Computed values

Within DFT (PBEsol), monoclinic LiZnFeO3 [C2, #5] (remark: doubtful: it relaxed to a cell whose proportions differ from the given one's by over 8%) is found to have a calculated band gap of 0.39 eV. Within B3PW91, Ga3AlAs3Sb [R3m] is found to have a calculated band gap of 0.98 eV.